Simulation summary

compound; space group; system; theory; remark; result
MgZn7Se8; F-43m; Rh on Zn's site, an ordered alloy, on the 4b site with 4 Se neighbours at a mean 2.47 Å; r2SCAN with HSE06 band edges; a charge may not be stable; maximum stable charge state 2 e
CH3OH on Ir(211) at an initial Cp coverage of 1.6 nm⁻²; -; 1.82 nm² surface supercell; rev-vdW-DF2; -; "shortest O-Ir distance (adsorbate O, surface Ir) 2.26 Å; intra-adsorbate C–H bond length 1.10 Å; intra-adsorbate C–O bond length 1.45 Å; intra-adsorbate O–H bond length 0.99 Å"
exchange reaction HfH2F2(g) + SiH4(g) → HfH3F(g) + SiH3F(g); -; -; ωB97X-D3(BJ); -; "first reactant's reacting Hf–F bond length 1.89 Å; Mayer bond order of the reacting Hf-F bond in the first reactant 1.01; q(Hf) (Hirshfeld, reactant 1) 0.87 e; length of the silicon–hydrogen bond that reacts in the second reactant 1.48 Å; Mayer bond order of the reacting Si-H bond in the second reactant 0.96; q(Si) (Hirshfeld, second reactant) 0.29 e"
the transition state of the gas-phase oxidative addition Ru(PhEt) + PH3 → RuH(PhEt)(PH2); -; "singlet path; PhEt: ethylbenzene"; ωB97X-D3(BJ); -; "length of the breaking P–H bond 1.46 Å; Mayer bond index of the breaking P···H bond 0.83; bond-forming Ru···P distance 2.14 Å; Mayer bond index for the forming Ru-P bond 1.16; bond-forming Ru···H distance 2.22 Å; Mayer bond index for the forming Ru-H bond 0.14"
alpha-aluminum oxide; R-3c; Ga–Ge defect pair (Ga_Al–Ge_Al), charge +1, atom: Ga with 6 O at 1.87 to 2.10 Å, part of the defect; r2SCAN ΔSCF; such values missed their lab check, which had only other elements; "Ga 2p core-level shift with respect to Ga_Al in the 0 charge state 0.60 eV; initial-state contribution to the Ga 2p core-level shift relative to substitutional Ga on the Al site in charge state 0 0.63 eV; final-state screening term in ΔEB(Ga 2p) relative to Ga_Al(q = 0) -0.03 eV"
surface reaction SiBrN(CH3)2(a) → N(CH3)2(a) + SiBr(a) on ZrSi2(021) terminated by Si (cell with c < a < b); -; -; rev-vdW-DF2; -; "N-Si separation at the saddle point for the dissociating bond 2.60 Å; magnitude of the imaginary vibrational wavenumber at the saddle point, slab kept rigid 187 1/cm; Bader charge on the adsorbate in the transition state (net) -0.76 e; E_ZPE(TS) − E_ZPE(IS) -0.02 eV"
(111) face of bare nickel; -; ordered monolayer of the phosphonic acid C8H19O3P (R-PO(OH)2 → RPO3H* + ½ H2, R = octyl), areal density 3.21 nm⁻², 1-molecule supercell; rev-vdW-DF2; "not checked against measurements; uncertain by about 0.2 μB"; coating-induced spin moment change of the ferromagnetic slab 0.1 μB per molecule
bare a-InGaZnO4; -; "etch step *Ga + *OH + HF(g) → *Ga-F + H2O(g) (HF turning OH into H2O, with its F going to Ga; once the site has reacted with 1 HF), surface unit cell of 1.16 nm²"; r2SCAN+rVV10; "one patch of a glass that a learned potential made; the reference surface relaxed to a lower form"; Ga-F distance of the newly formed bond in the product 2.02 Å
MgZnSe2; P-4m2; Sb substituting for Zn, atomically ordered alloy; HSE06 hybrid DFT; a charge may not be stable; maximum stable charge state 3 e
aqueous cleavage of the Si-Si bond of SiH2-SiH2 in the ring SiH2(SiH2)5 (a cluster model of amorphous silicon) by HF; -; 3 extra explicit H2O, [etchant] = 1 M, associative pathway; ωB97M-V/C-PCM//B3LYP-D4; this method missed its lab check; "activation free energy at 25 °C (largest rise from the reactants or any earlier minimum) 110.5 kJ/mol; base-10 logarithm of the per-bond Eyring rate in s⁻¹ at 25 °C and an etchant concentration of 1 mol L⁻¹ -6.6"
interstitial O near the interface of SiO2 on Si0.75Ge0.25(110) strained to Si; -; 0.3 Å into Si0.75Ge0.25 from interface 1, Si coordination 2 (charge 0) and 2 (charge -2); HSE06 hybrid DFT; "one site in one model; its rebonding leaves an atom further out short of a bond"; "spin-only total magnetic moment of the supercell, charge state -1 1 μ_B; distance from the O atom to its nearest bonded neighbor, Si, in the -1 charge state 1.698 Å; atomic charge of O in the intrinsic atomic orbital basis, charge state -1 -0.95 e; peak single-atom spin from Hirshfeld population analysis, on Si, in the -1 charge state 0.18 μ_B"
amorphous Ga-Zn oxide (Ga:Zn = 1:2); -; "Ga atom (bonded to 4 O; 3.24 Å from the defect) at interstitial H (charge -1; as H on metal; nearest metals Zn at 1.7 Å, Ga at 1.7 Å, Zn at 2.7 Å, Zn at 3.0 Å and Zn at 3.1 Å)"; r2SCAN meta-GGA; "not checked against measurements; a learned potential made the glass; usually not the lowest form at this charge; without the cell's charged background, about 0.2 eV higher per unit of positive charge; with the core hole its sign may differ"; "Ga 1s binding energy shift in the initial-state approximation, relative to the Ga mean in the pristine film -0.03 eV; Ga 1s binding energy shift in the initial-state approximation, relative to the same atom without the defect 0.16 eV"
an intermediate of the gas-phase oxidative addition Ru(chd)(CO)2 + PH3 → RuH(PH2)(chd)(CO)2; -; "singlet, with both the old and the new bonds; chd: 1,3-cyclohexadiene"; r2SCAN-D4//ωB97X-D3(BJ); not checked against measurements; ΔH(298 K) relative to separated reactants -71.5 kJ/mol
the reaction H2* + Cl* → HCl* + H* on Al-terminated RuAl(100) precovered with 5.6 Cl per nm²; -; 1.07 nm² cell; optB88-vdW//rev-vdW-DF2; "the same calculation in rev-vdW-DF2 missed its lab check on clean surfaces' barriers; an adsorbed state may be short-lived; the search may have missed a lower arrangement of the layer"; activation energy of the reverse reaction from the separately adsorbed products 0.47 eV
diamond (carbon); -; substitutional O, charge -1, Cs but nearly C2v symmetry, atom: the defect's O, with 2 C as neighbours; PBEsol at r2SCAN's lattice; -; highest single-atom vibrational wavenumber with all other atoms frozen 818 1/cm
the gas-phase dissociative ionization e⁻ + TeMePh → TePh + CH3⁺ + 2 e⁻; -; -; B2GP-PLYP-D3(BJ)//ωB97X-D3(BJ); not checked against measurements; 0 K thermochemical limit for the reaction 11.89 eV